With r²SCAN on r²SCAN+rVV10 geometries, we obtain for an O atom (in C2H3O2; bonded to C, and to Ga of the surface; one of 2 alike) of reacted acetic acid (split into C2H3O2 (on Ga) and H (on O)) on adsorbate-free β-Ga2O3(010) (θ = 0.73 nm⁻²) (remark: the surface is metastable, as it has a lower form; other products may be lower) a Bader charge of O (ground state) of -1.24 e, a Bader charge of O (with the core hole, counting its charge) of -0.72 e, an adsorbate's gain of Bader electrons with the core hole (which overstates the charge transfer) of 0.21 and a range of the initial-state O 1s shifts over the like atoms (highest less lowest) of 0.32 eV. With r²SCAN, we obtain for α-MgPd3 (I4/mmm) (r2SCAN structure) a mean Fermi velocity of 4.98 ×10⁵ m/s. Calculations on a substitutional chromium impurity at the silicon site in 4H-silicon carbide (4H polytype, charge +1, spin 1/2, on the hexagonal site of Si, about C1 symmetry, nucleus: C with 1 Cr at 1.89 Å and 3 Si at 1.90 to 1.92 Å, 1.89 Å from the atom with the most spin, mean of 3 alike) with PBEsol on HSE06 geometries yield an isotropic ¹³C hyperfine coupling a of -17.8 MHz, an axial ¹³C hyperfine coupling b (A∥ = a + 2b) of 1.52 MHz and a net spin on the atom (in its Voronoi cell) of -0.021 electrons. Calculations on the reaction CH2NH2* → CH2NH* + H* on Cu(111) with r²SCAN+rVV10//rev-vdW-DF2 (remark: not checked against measurements) yield a reaction energy (each species adsorbed separately) of 0.10 eV. With harmonic transition-state theory on RPBE//rev-vdW-DF2, we obtain for the reaction Ru(dmbd)* → Ru* + dmbd* on Ru(10-15) (dmbd: 2,3-dimethylbutadiene) a log10 of the forward rate constant in s⁻¹ (200 °C) of 8.7, a log10 of the forward rate constant in s⁻¹ (300 °C) of 9.4, a log10 of the forward rate constant in s⁻¹ (400 °C) of 9.9 and a log10 of the backward rate constant in s⁻¹ (300 °C, per site at unit coverages) of 6.8. With a collision-limit estimate on ωB97M-V//PBE0-D3(BJ), we obtain for the gas-phase reaction GeCl3(OMe) → GeCl2(OMe) + Cl (remark: not checked against measurements) a log10 of an upper bound on the high-pressure rate constant in s⁻¹ (200 °C) of -24.1, a log10 of an upper bound on the high-pressure rate constant in s⁻¹ (300 °C) of -16.8 and a log10 of an upper bound on the high-pressure rate constant in s⁻¹ (400 °C) of -11.8. Calculations on nitrogen at an interstitial site in alpha-alumina (R-3c, no. 167) (charge state -3, free-carrier scattering neglected, defect concentration 1 × 10²⁰ cm⁻³, directionally averaged) with PBEsol (partly with r²SCAN force constants) + T-matrix and Boltzmann transport (remark: the same calculation in r2SCAN missed its lab check on dopants that give free carriers; the defect's scattering is probably a little low) yield a lattice thermal conductivity at 200 K of 44.8 W/(m K), a lattice thermal conductivity at 400 K of 20.0 W/(m K) and a lattice thermal conductivity at 600 K of 13.7 W/(m K). With r²SCAN, we obtain for oxygen-vacancy–nitrogen complex near the interface of an amorphous Al2O3 film on amorphous InGa3Zn2O8 (0.3 Å deep in a-InGa3Zn2O8, measured from interface 1) (remark: one site in one model; includes a wider rearrangement of the stack; a lower structure may be missing; a nearby site is lower; a lower state of another sort isn't counted; not checked against measurements) a passivation reaction energy (negative if exothermic) exchanging atoms with N2 molecules (Fermi level at mid-gap of amorphous InGa3Zn2O8) of 2.12 eV and a passivation reaction energy (negative if exothermic) from NH3, releasing 3/2 H2 (Fermi level at mid-gap of amorphous InGa3Zn2O8) of 3.11 eV. With HSE06 + transition-state theory with r²SCAN prefactors, we obtain for hydrogen interstitial (H_i) in a-In-Ga-Zn-O with In:Ga:Zn = 1:3:2 (number of atoms: 168, sample index: 2) (remark: a learned potential made the glass; the activation energy is too high, to judge by measurements) a log10 of the defect's diffusivity in cm²/s (at 100 °C, Fermi level at the conduction band minimum, with trapping at charge -1) of -19.1, a log10 of the defect's diffusivity in cm²/s (at 200 °C, Fermi level at the conduction band minimum, with trapping at charge -1) of -15.2, a log10 of the defect's diffusivity in cm²/s (at 300 °C, Fermi level at the conduction band minimum, with trapping at charge -1) of -12.7 and a log10 of the defect's diffusivity in cm²/s (at 400 °C, Fermi level at the conduction band minimum, with trapping at charge -1) of -10.9. Calculations on an O atom (bonded to 2 In, 1 Ga and 1 Zn at 1.88 to 2.26 Å) in InGaZnO4 in a low-density amorphous state at 5.53 g/cm³ (pristine, quenched model 5) with HSE06 on r²SCAN geometries (remark: such values missed their lab check; a learned potential made the glass; the sign means little, as η is near 1) yield a quadrupole coupling C_Q of ¹⁷O of -3.07 MHz. Calculations on α-cristobalite SiO2(101) with 4.9 Q3 silanols per nm² before adsorption, after taking up 2.5 HCl per nm² (1.63 nm² surface cell) with r²SCAN+rVV10 yield a number of broken back bonds in the cell of 0.0. With PBEsol + Landauer transport, we obtain for the Σ13 (431)[-111] symmetric tilt grain boundary in bcc W (remark: the same calculation in r2SCAN missed its lab check) a specific resistance of 1.32 fΩ m², a mean electron reflection probability of 54.4 % and a Landauer conductance per area of 0.4134 ×10¹⁵ S/m². Calculations on the N + As system (two neutral atoms in free space) (for the lowest state found, signed by the polarity of the arsenic end) with scalar-relativistic r²SCAN yield a dipole moment (0.4 Å apart) of 3.49 D, a dipole moment (0.45 Å apart) of 3.35 D, a dipole moment (0.5 Å apart) of 1.77 D, a dipole moment (0.6 Å apart) of -4.02 D, a dipole moment (0.7 Å apart) of -3.36 D and a dipole moment (0.8 Å apart) of -0.29 D. Calculations on a surface Rh atom (bonded to 9 Rh, and to Se of the adsorbate; 0.1 Å above the adsorbate-free surface's top heavy atom) beside reacted H2Se (split into Se (on Rh) and 2 × H (on Rh)) on adsorbate-free Rh(111) (θ = 1.01 nm⁻²) with RPBE ΔSCF on r²SCAN+rVV10 geometries (remark: its lab check passed, but had no case like this; other products may be lower) yield a core-level Rh 3d5/2 binding energy (from the Fermi level, calibrated to one measured line) of 307.07 eV and a core-level Rh 3d5/2 binding-energy shift (relative to the substrate's own line) of -0.15 eV. Calculations on *MoF3 → *MoF2 + *F on Mo3Si(110) (Si-terminated) with harmonic transition-state theory on optB88-vdW//rev-vdW-DF2 (remark: the same calculation in rev-vdW-DF2 missed its lab check on barriers; further bonds break past the saddle) yield a log10 of the forward rate constant in s⁻¹ (200 °C) of 12.5, a log10 of the forward rate constant in s⁻¹ (300 °C) of 12.7, a log10 of the forward rate constant in s⁻¹ (400 °C) of 12.8 and a log10 of the backward rate constant in s⁻¹ (300 °C, per site at unit coverages) of 10.9. Calculations on the reaction GeH2(g) → GeH2* (addition to dangling bonds; the Ge atom bridges the two sites) at two bonded surface atoms (bare Ge and bare Ge) on otherwise H-terminated Si(110) (1.25 nm² surface cell) with HSE06-D3(BJ)//r²SCAN+rVV10 (remark: not checked against measurements) yield a reaction energy (from the separated reactants to the product) of -2.36 eV.